Q: What does CHGNet 0.3.0 (machine-learned potential) give for UFe₃B₂ [P6/mmm, hexagonal] (+1.5% biaxial strain in the (0001) plane)?
A: The frequency of the lowest Γ-point optical mode (negative values denote imaginary frequencies) is 54.07 1/cm.

Experiment gives ZnCl2 (phase not stated) a refractive index of 1.687 (at 589 nm, uniaxial).
Task: estimate the DFT (PBEsol) result for ZnCl2 [Pnnm].
Answer: frequency of the lowest Γ-point optical mode (negative values denote imaginary frequencies) 14.02 1/cm, mean high-frequency relative permittivity 4.107 and isotropically averaged refractive index n(λ → ∞) 2.027

Task: estimate the SevenNet-l3i5 (machine-learned potential) result for WNb₃C₂N₂ [P3m1, trigonal].
Answer: frequency of the lowest Γ-point optical mode (negative values denote imaginary frequencies) 89.93 1/cm

Task: estimate the EAM (force field) result for NiAg2Cu4 [R3m].
Answer: frequency of the lowest Γ-point optical mode (negative values denote imaginary frequencies) 37.38 1/cm

Q: What does hybrid DFT (HSE06) give for SiGe [P6̄m2, hexagonal] (+1.5% biaxial strain in the (10-10) plane)?
A: The frequency of the lowest Γ-point optical mode (negative values denote imaginary frequencies) is 68.38 1/cm.

Q: What does r2SCAN+D3(BJ) give for coronene (C₂₄H₁₂) (at 1 GPa)?
A: The frequency of the lowest Γ-point optical mode (negative values denote imaginary frequencies) is 44.97 1/cm.

Task: estimate the MEAM (force field) result for Pt₄Cu₃ [R3, rhombohedral].
Answer: frequency of the lowest Γ-point optical mode (negative values denote imaginary frequencies) 91.93 1/cm

Q: What does SevenNet-l3i5 (machine-learned potential) give for LaCuV₂O₇Cl [P4/mmm, tetragonal]?
A: The frequency of the lowest Γ-point optical mode (negative values denote imaginary frequencies) is -161.0 1/cm.

Task: estimate the SevenNet-l3i5 (machine-learned potential) result for BaSrPb₄O₆ [Amm2, orthorhombic].
Answer: frequency of the lowest Γ-point optical mode (negative values denote imaginary frequencies) 38.84 1/cm

Task: estimate the DFT (r2SCAN) result for Ni2Cu7 [Immm].
Answer: frequency of the lowest Γ-point optical mode (negative values denote imaginary frequencies) 56.46 1/cm

Task: estimate the DFT (PBEsol) result for MgCuAlTe₃ [Cm, monoclinic].
Answer: frequency of the lowest Γ-point optical mode (negative values denote imaginary frequencies) 43.85 1/cm

Q: What does MACE-MPA-0 (machine-learned potential) give for Pb₅TaSb₃O₁₅ [P3m1, trigonal]?
A: The frequency of the lowest Γ-point optical mode (negative values denote imaginary frequencies) is -91.83 1/cm.